{"formula": "2H-WS₂:V (P63/mmc, 12.5% W-site substitution, [V] = 2.3×10²¹ cm⁻³)", "case": "layered bulk crystal, periodic neutral dopants, pristine r2SCAN+rVV10 cell, no SOC", "xc": "HSE06 on r²SCAN+rVV10 geometries", "remark": "this method missed its lab check", "optical effective mass of the undoped host at the same hole concentration in the rigid-band approximation [m₀]": 0.779, "unscreened free-carrier plasma energy from rigid emptying of the undoped host's valence bands to the same hole concentration [eV]": 2.02}
{"formula": "1.5×10²¹ cm⁻³ As-doped Si₃Ge (P-4m2 host, Ge-site dopant fraction 12.5%)", "case": "ordered alloy, neutral dopants in a periodic supercell, undoped r2SCAN lattice parameters, without SOC", "xc": "TASK on r²SCAN geometries", "remark": "the same calculation in HSE06 missed its lab check; the sampled k-points may miss some valleys", "electron optical effective mass (undoped host, same electron concentration, jellium background) [m₀]": 0.450, "unscreened ω_p of the jellium-compensated pristine host at equal electron concentration [eV]": 2.15}
{"formula": "3C-SiC (F-43m) containing 1.8×10²¹ cm⁻³ of substitutional As_C (3.7% of the C sublattice)", "case": "periodically repeated neutral dopants, lattice constants fixed at the undoped r2SCAN values, no SOC", "xc": "HSE06 on r²SCAN geometries", "remark": "this method missed its lab check", "rigid-band electron optical effective mass of the undoped host at equal carrier density [m₀]": 0.371, "unscreened plasma energy of the undoped host in the rigid-band approximation at the same electron concentration [eV]": 2.58}
{"formula": "Si3Ge (P-4m2) with Al on 1.56% of the Ge sites (1.9×10²⁰ cm⁻³)", "case": "ordered alloy, periodic array of neutral dopants, at the undoped r2SCAN lattice, no spin-orbit coupling", "xc": "LAK on r²SCAN geometries", "remark": "the same calculation in HSE06 missed its lab check", "optical effective mass of the undoped host at the same hole concentration in the rigid-band approximation [m₀]": 0.328, "unscreened free-carrier plasma energy from rigid emptying of the undoped host's valence bands to the same hole concentration [eV]": 0.890}
{"formula": "1.5×10²¹ cm⁻³ Te-doped Si₃Ge (P-4m2 host, Si-site dopant fraction 4.17%)", "case": "ordered alloy, periodic array of neutral dopants, site beside 2 Si and 2 Ge, at the undoped r2SCAN lattice, site symmetry mm2, no spin-orbit coupling", "xc": "r2SCAN", "remark": "the same calculation in HSE06 missed its lab check; another form is close in energy, and other methods may prefer it; the sampled k-points may miss some valleys", "electron optical effective mass (undoped host, same electron concentration, jellium background) [m₀]": 0.449, "unscreened ω_p of the jellium-compensated pristine host at equal electron concentration [eV]": 3.04}
{"formula": "2H-MoS₂ (space group P63/mmc) doped with 2.3×10²¹ cm⁻³ rhenium occupying 12.5% of the molybdenum sites", "case": "layered bulk crystal, periodic neutral dopants, pristine r2SCAN+rVV10 cell, no SOC", "xc": "HSE06 on r²SCAN+rVV10 geometries", "remark": "this method missed its lab check; the sampled k-points may miss some valleys", "electron optical effective mass (undoped host, same electron concentration, jellium background) [m₀]": 0.768, "unscreened ω_p of the jellium-compensated pristine host at equal electron concentration [eV]": 2.03}
{"formula": "2H-MoS₂ (P63/mmc) substitutionally doped with niobium to 3.7×10²⁰ cm⁻³ (2% of the molybdenum sites)", "case": "layered bulk crystal, periodic neutral dopants, pristine r2SCAN+rVV10 cell, no SOC", "xc": "TASK on r²SCAN+rVV10 geometries", "remark": "the same calculation in HSE06 missed its lab check", "optical effective mass of the undoped host at the same hole concentration in the rigid-band approximation [m₀]": 0.752, "unscreened free-carrier plasma energy from rigid emptying of the undoped host's valence bands to the same hole concentration [eV]": 0.823}
{"formula": "2H-MoS₂ (space group P63/mmc) doped with 2.3×10²¹ cm⁻³ niobium occupying 12.5% of the molybdenum sites", "case": "layered bulk crystal, periodic neutral dopants, pristine r2SCAN+rVV10 cell, no SOC", "xc": "TASK on r²SCAN+rVV10 geometries", "remark": "the same calculation in HSE06 missed its lab check", "optical effective mass of the undoped host at the same hole concentration in the rigid-band approximation [m₀]": 0.937, "unscreened free-carrier plasma energy from rigid emptying of the undoped host's valence bands to the same hole concentration [eV]": 1.84}
{"formula": "P-4m2 Si₃Ge containing P_Si substitutional defects at 7.5×10²⁰ cm⁻³ (2.08% of all Si sites)", "case": "ordered alloy, periodic array of neutral dopants, site beside 4 Si, at the undoped r2SCAN lattice, site symmetry -42m, no spin-orbit coupling", "xc": "r2SCAN", "remark": "the same calculation in HSE06 missed its lab check; another form is close in energy, and other methods may prefer it; the sampled k-points may miss some valleys", "electron optical effective mass (undoped host, same electron concentration, jellium background) [m₀]": 0.444, "unscreened ω_p of the jellium-compensated pristine host at equal electron concentration [eV]": 1.53}
{"formula": "4H-SiC (P63mc) doped with phosphorus to 3.0×10²¹ cm⁻³ (6.25% of the silicon sites)", "case": "periodic supercell, dopant charge state q = 0, k site next to 4 C, undoped r2SCAN cell parameters, site point group 3m, SOC not included", "xc": "TASK on r²SCAN geometries", "remark": "the same calculation in HSE06 missed its lab check; another form is close in energy, and other methods may prefer it", "rigid-band electron optical effective mass of the undoped host at equal carrier density [m₀]": 0.490, "unscreened plasma energy of the undoped host in the rigid-band approximation at the same electron concentration [eV]": 2.92}
{"formula": "3C-SiC (F-43m) containing 1.8×10²¹ cm⁻³ of substitutional B_Si (3.7% of the Si sublattice)", "case": "periodically repeated neutral dopants, lattice constants fixed at the undoped r2SCAN values, no SOC", "xc": "LAK on r²SCAN geometries", "remark": "the same calculation in HSE06 missed its lab check", "optical effective mass of the undoped host at the same hole concentration in the rigid-band approximation [m₀]": 0.715, "unscreened free-carrier plasma energy from rigid emptying of the undoped host's valence bands to the same hole concentration [eV]": 1.86}
{"formula": "1.5×10²¹ cm⁻³ Sb-doped Si₃Ge (P-4m2 host, Ge-site dopant fraction 12.5%)", "case": "ordered alloy, neutral dopants in a periodic supercell, undoped r2SCAN lattice parameters, without SOC", "xc": "LAK on r²SCAN geometries", "remark": "the same calculation in HSE06 missed its lab check", "rigid-band electron optical effective mass of the undoped host at equal carrier density [m₀]": 0.473, "unscreened plasma energy of the undoped host in the rigid-band approximation at the same electron concentration [eV]": 2.10}